A Cl atom (bonded to Hf; one of 2 alike) of intact adsorbed HfCl4 on hydroxylated α-Al2O3(0001), with 5.1 terminal OH and 5.1 bridging OH per nm² (coverage 0.73 per nm²) was studied in r²SCAN+rVV10 (remark: a bond of the surface opens), where its length of the Cl–Hf bond equals 2.36 Å and its height above the topmost non-hydrogen atom of the adsorbate-free surface equals 2.9 Å.